When Pd4Pt2Zn (#12) is calculated with r2SCAN, the unscreened plasma frequency is 3.74 eV, the root-mean-square Fermi velocity is 2.62 ×10⁵ m/s, the ρ0λ product is 11.1 ×10⁻¹⁶ Ω m², the smallest intraband plasma frequency is 3.46 eV, the ħω_p (max) is 3.96 eV and the ρλ product along the best axis is 9.08 ×10⁻¹⁶ Ω m².
When Ca3Ga2Si2 (#71) is calculated with r2SCAN, the unscreened plasma frequency is 2.74 eV, the root-mean-square Fermi velocity is 5.40 ×10⁵ m/s, the ρ0λ product is 36.3 ×10⁻¹⁶ Ω m², the smallest intraband plasma frequency is 1.26 eV, the ħω_p (max) is 3.35 eV and the ρλ product along the best axis is 22.2 ×10⁻¹⁶ Ω m².
When LaIn4SnS8 (#160) is calculated with r²SCAN+rVV10, the unscreened plasma frequency is 1.97 eV, the root-mean-square Fermi velocity is 4.81 ×10⁵ m/s, the ρ0λ product is 63.1 ×10⁻¹⁶ Ω m², the smallest intraband plasma frequency is 1.54 eV, the ħω_p (max) is 2.64 eV and the ρλ product along the best axis is 38.9 ×10⁻¹⁶ Ω m².
We ran r2SCAN on Sc4Rh3Al16 (#123) and found that its unscreened plasma frequency is 2.85 eV, its root-mean-square Fermi velocity is 4.58 ×10⁵ m/s, its ρ0λ product is 29.8 ×10⁻¹⁶ Ω m², its smallest intraband plasma frequency is 2.26 eV, its ħω_p (max) is 3.11 eV and its ρλ product along the best axis is 26.7 ×10⁻¹⁶ Ω m².
We ran r²SCAN+rVV10 on FrKPo4 (#123) and found that its unscreened plasma frequency is 6.59 eV, its root-mean-square Fermi velocity is 15.2 ×10⁵ m/s, its ρ0λ product is 18.7 ×10⁻¹⁶ Ω m², its smallest intraband plasma frequency is 0.46 eV, its ħω_p (max) is 8.06 eV and its ρλ product along the best axis is 12.6 ×10⁻¹⁶ Ω m².
We ran r2SCAN on Sc4AuInC2 (#187) and found that its unscreened plasma frequency is 3.36 eV, its root-mean-square Fermi velocity is 4.83 ×10⁵ m/s, its ρ0λ product is 23.3 ×10⁻¹⁶ Ω m², its smallest intraband plasma frequency is 0.92 eV, its ħω_p (max) is 4.06 eV and its ρλ product along the best axis is 16.1 ×10⁻¹⁶ Ω m².
We ran r2SCAN on MgNi2Pt9 (#123) and found that its unscreened plasma frequency is 4.17 eV, its root-mean-square Fermi velocity is 3.09 ×10⁵ m/s, its ρ0λ product is 9.63 ×10⁻¹⁶ Ω m², its smallest intraband plasma frequency is 3.54 eV, its ħω_p (max) is 4.45 eV and its ρλ product along the best axis is 8.43 ×10⁻¹⁶ Ω m².
When Ba2Pt (#136) is calculated with r2SCAN, the unscreened plasma frequency is 2.08 eV, the root-mean-square Fermi velocity is 4.60 ×10⁵ m/s, the ρ0λ product is 53.1 ×10⁻¹⁶ Ω m², the smallest intraband plasma frequency is 2.02 eV, the ħω_p (max) is 2.12 eV and the ρλ product along the best axis is 51.1 ×10⁻¹⁶ Ω m².